- non-crystalline In-Zn oxide of metal composition In:Zn = 5:1, O atom (of a hydroxyl; neighbours In at 2.13 Å (which has 6 O), In at 2.29 Å (5 O), In at 2.36 Å (6 O); H at 0.968 Å; 0.97 Å from the defect) at interstitial H (charge +1; as a hydroxyl; nearest metals In at 2.5 Å, In at 2.6 Å, In at 2.7 Å, In at 2.8 Å and In at 3.2 Å): r²SCAN with a full core hole (remark: such values missed their lab check; a learned potential made the glass) shift of the onset of the O K-edge absorption (relative to the same atom without the defect) 1.66 eV, shift of the centroid of the O K-edge absorption (relative to the same atom without the defect) 0.84 eV
- an S vacancy with added 2 H near the interface of amorphous HfO2 on monolayer WS2, 1.5 Å into the monolayer WS2 from interface 1: HSE06+D3(BJ) (remark: one site in one model; the passivant doesn't stay bonded at the defect; its depth differs with its charge; not checked against measurements) passivation reaction energy (negative if exothermic) exchanging atoms with H2 molecules (Fermi level at mid-gap of monolayer WS2) -1.96 eV
- cubic copper in Fm-3m, (100) cleavage through a layer of substitutional Mn on Cu sites, Mn at the cleaved surface after relaxation, Mn areal density 3.92 nm⁻², i.e. 1 per 4 in-plane primitive cells, uncharged cell, interlayer spacing 1.79 Å at the cut: DFT (r2SCAN) work function (of the face with Mn) 4.30 eV
- a-In–Ga–Zn–O with cation ratio In:Ga:Zn = 2:1:2, H atom (of a hydroxyl; nearest O at 0.968 and 2.09 Å; its O has Zn at 2.03 Å (which has 5 O), Zn at 2.20 Å (4 O), In at 2.28 Å (5 O)) at interstitial H (charge +1; as a hydroxyl; nearest metals Zn at 2.5 Å, Zn at 2.6 Å, In at 2.8 Å, In at 2.8 Å and In at 3.2 Å): HSE06 on r²SCAN geometries (remark: such values missed their lab check, which had only other elements; a learned potential made the glass; includes a lasting rearrangement of the glass) quadrupole coupling C_Q of ²H 0.294 MHz, field-gradient asymmetry η 0.01
- reaction Al(EtCp)Cl2* → Al(EtCp)Cl* + Cl* on Al/Ru-terminated RuAl(110): harmonic transition-state theory on optB88-vdW//rev-vdW-DF2 (remark: the same calculation in rev-vdW-DF2 missed its lab check on barriers; an adsorbate's ring lies on the surface, and has nearly left its metal) log10 of the forward rate constant in s⁻¹ (200 °C) 8.2, log10 of the forward rate constant in s⁻¹ (300 °C) 9.0, log10 of the forward rate constant in s⁻¹ (400 °C) 9.6, log10 of the backward rate constant in s⁻¹ (300 °C, per site at unit coverages) 10.2
- H3PO4-assisted attack of water on SiF3-OHf(OH)3 (a cluster representing hafnium silicate) that breaks the Si–O bond in aqueous solution, 1 M etchant, 3 more waters treated explicitly, associative channel: B3LYP-D4/C-PCM (remark: this method missed its lab check; the metal has fewer neighbors than in many solids, so may react far more easily than its film; the metal may hold too few waters; forms with a further bridge, which can be much lower, were left out) Gibbs energy rise at 25 °C (between the two points that set ωB97M-V's barrier) 61.2 kJ/mol
- near-interface Si dangling bond (3 × N back bonds) with SH added, Si3N4 on polar GaN faces, 5.1 Å from the N-face GaN (000-1) interface (interface 2) into the amorphous Si3N4: hybrid DFT (HSE06) (remark: one site in one model; the site was built around H, so may be tight; a lower structure may be missing; not checked against measurements) binding energy (positive if bound) relative to a free SH radical (charge 0 before and after) 2.29 eV, binding energy (positive if bound) relative to a free SH radical (Fermi level at the CBM of GaN) 2.00 eV
- cubic zinc-blende Al0.67Sc0.33N with 4.17% of the cations substituted by Zn and 4.17% by Hf, 0 GPa, Al28Sc16Hf2Zn2N48 quasirandom supercell, single configuration: HSE06 on r²SCAN+rVV10 geometries (remark: this method missed its lab check) computed band gap (counting any defect levels) 3.38 eV
- gallium arsenide, Te at the As position neighboring B at the Ga position, charge +1, C3v symmetry, atom: the defect's B, with 3 As and 1 Te as neighbours: DFT (r2SCAN) single-atom (Einstein) wavenumber (stiffest axis, with all other atoms held) 505 cm-1, single-atom (Einstein) wavenumber (middle axis, with all other atoms held) 505 cm-1, single-atom (Einstein) wavenumber (softest axis, with all other atoms held) 412 cm-1
- diffusion of the interstitial H along the Σ5 (210)[001] symmetric tilt grain boundary in diamond-cubic Si, q = 0: hybrid DFT (HSE06) (remark: not checked against measurements) migration barrier (along [001]) 0.35 eV, migration barrier (along [1-20]) 0.65 eV, migration barrier in the easiest direction minus the bulk's -0.05 eV, migration barrier in the easiest direction minus the bulk's, plus the segregation energy -0.46 eV
- interstitial H in non-crystalline Ga-Zn oxide of metal ratio Ga:Zn = 1:2, 156-atom cell, configuration 6: HSE06 (relaxed in HSE06) + transition-state theory with r²SCAN prefactors (remark: a learned potential made the glass; the activation energy is too high, to judge by measurements) log10 of the defect's diffusivity in cm²/s (at 100 °C, Fermi level at the conduction band minimum, with trapping at charge -1) -15.2, log10 of the defect's diffusivity in cm²/s (at 200 °C, Fermi level at the conduction band minimum, with trapping at charge -1) -12.3, log10 of the defect's diffusivity in cm²/s (at 300 °C, Fermi level at the conduction band minimum, with trapping at charge -1) -10.4, log10 of the defect's diffusivity in cm²/s (at 400 °C, Fermi level at the conduction band minimum, with trapping at charge -1) -9.1
- non-crystalline In-Zn oxide of metal composition In:Zn = 1:5, Zn atom (bonded to 4 O; 3.19 Å from the defect) at interstitial H (charge +1; as a hydroxyl; nearest metals Zn at 2.2 Å, Zn at 2.3 Å, Zn at 2.5 Å, Zn at 2.8 Å and Zn at 2.9 Å): DFT (r2SCAN) (remark: such values missed their lab check; a learned potential made the glass; the sign means little, as η is near 1) quadrupole coupling C_Q of ⁶⁷Zn 10.6 MHz, field-gradient asymmetry η 0.98
- single H adatom on bare CoSi2(111), ending in a Si-Co-Si trilayer: r²SCAN+rVV10 distance to the nearest Co atom (at its lowest site) 1.59 Å, height above the clean surface's outermost atom (at its lowest site) 0.86 Å, Bader charge (at its lowest site) -0.44 e, magnitude of its Hirshfeld spin moment (at its lowest site) 0.00 μB
- Ru atom inserted into amorphous WO3, net charge +1, mean of per-cell minimum-energy sites: DFT (r2SCAN) (remark: this method missed its lab check; a learned potential made the glass; charge or spin leaves the guest in some cells) distance from Ru to its nearest atom 1.90 Å
- α-cristobalite SiO2(101) with 4.9 single silanols per nm², band of the symmetric C-H stretch of CH3 bonded to C (mixed with the antisymmetric C-H stretch of CH2 bonded to C and N; 3 modes per cell) at the reacting site after the step O-H* + Hf(NEtMe)4 → O-Hf(NEtMe)3* + HNEtMe, 1.6 nm² cell: r²SCAN+rVV10 (remark: not checked against measurements; the product may have lower forms) infrared intensity (per cell, field normal to the surface) 4.9 km/mol
- Si3N4 on polar Al0.25Ga0.75N surfaces, Si atom (bonded to 4 N at 1.70 to 1.78 Å; 3.4 Å from the defect's centre; 3.2 Å into the amorphous Si3N4 from the interface at the N face (000-1) of Al0.25Ga0.75N) at an N vacancy (charge +1; 4.0 Å into the amorphous Si3N4 from the interface at the N face (000-1) of Al0.25Ga0.75N) in a stack: r²SCAN ΔSCF on HSE06 geometries (remark: atoms' shifts narrowly missed their lab check; one small model of the interface; the frozen core made Si's shifts 12% too large in test molecules) core-level Si 2p binding-energy shift (relative to the mean line inside the amorphous Si3N4 without the defect) 0.38 eV
- elementary step SiH2I2* → SiHI2* + H* on NiSi2(111) (Si termination) with CO pre-adsorbed at 7.8 per nm², lateral cell area: 1.15 nm²: harmonic transition-state theory on r²SCAN+rVV10//rev-vdW-DF2 (remark: the same calculation in rev-vdW-DF2 missed its lab check on clean surfaces' barriers; the surface itself rearranges; the layer rearranges into a lower form than its reference; the layer has a lower arrangement that the search missed; counts from the reactant's rearranged layer; the top may be too high, as its layer is in a higher form than the reactant's; the layer is metastable) log10 of the forward rate constant in s⁻¹ (200 °C) 1.9, log10 of the forward rate constant in s⁻¹ (300 °C) 3.7, log10 of the forward rate constant in s⁻¹ (400 °C) 5.0
- Ru2Al3 in I4/mmm, free-standing 1.09 nm diameter [110] nanowire, 30 atoms per repeat, as Al18Ru12: PBEsol + non-self-consistent spin-orbit coupling on rescaled r²SCAN geometries (remark: functionals differ widely on its moments; its moments gain little, and may vanish with more k-points) density of states at the Fermi level 0.548 states/(eV atom)
- interstitial H in non-crystalline In-Si oxide of metal ratio In:Si = 5:1, 155-atom cell, configuration 4: DFT (r2SCAN) (remark: a learned potential made the glass; not checked against measurements; the RPA puts such levels lower in energy) transition level below conduction band (+1/-1, between each charge's most stable site, counting only the hydride at -1) -1.21 eV
- the reaction HCHO* → CH2* + O* on Ir(111) precovered with 7.8 Cl per nm², 1.03 nm² cell: harmonic transition-state theory on r²SCAN+rVV10//rev-vdW-DF2 (remark: the same calculation in rev-vdW-DF2 missed its lab check on clean surfaces' barriers; the layer rearranges into a higher form than its reference, and a lower one may exist; the barrier may be too high, as the path starts above the reactants' lowest state; the search may have missed a lower arrangement of the layer; a lower path, on which other bonds change too, may exist) log10 of the backward rate constant in s⁻¹ (300 °C, per site at unit coverages) -0.8
- non-crystalline In-Zn oxide of metal composition In:Zn = 1:3, O atom (neighbours Zn at 2.01 Å (which has 4 O), Zn at 2.01 Å (5 O), In at 2.09 Å (5 O), Zn at 2.10 Å (4 O)), undefected host, quenched structure no. 6: LAK ΔSCF on r²SCAN geometries (remark: not checked against measurements; a learned potential made the glass) core-level O 1s binding-energy shift (relative to its element's mean in the defect-free film) 0.06 eV
- Ti substituting for Si at the coincidence interface of Si-terminated CoSi2(111) with two sheets of graphene, one solute atom per 1.10 nm², matched at 3:7 surface cells, rotated by 10.9°, graphene strained by 0.1% and 0.1%: r²SCAN+rVV10 (remark: the same calculation in r2SCAN missed its lab check; an idealized interface, with no sites tried inside the graphene) Rice-Wang change in the work of separation per solute atom (negative if embrittling) (solute on the CoSi2 fracture surface) 0.01 eV, change in the work of separation per area (solute on the CoSi2 fracture surface) 0.00 J/m²
- SiH4* dissociating to SiH3* + H* on Ru(0001) at 3.1 Me-amd/nm², 1.59 nm² cell, Me-amd: N,N'-dimethylacetamidinate: harmonic transition-state theory on optB88-vdW//rev-vdW-DF2 (remark: the same calculation in rev-vdW-DF2 missed its lab check on clean surfaces' barriers; an adsorbed state may be short-lived; it may split as it lands) log10 of the forward rate constant in s⁻¹ (200 °C) 12.9, log10 of the forward rate constant in s⁻¹ (300 °C) 12.9, log10 of the forward rate constant in s⁻¹ (400 °C) 12.9
- OsAl in Pm-3m, Li migration by the vacancy mechanism, on Os's site, paired with a vacancy of Os: optB86b-vdW on r²SCAN geometries (remark: the same calculation in r2SCAN missed its lab check; an upper bound) activation energy of diffusion at a fixed vacancy concentration 2.57 eV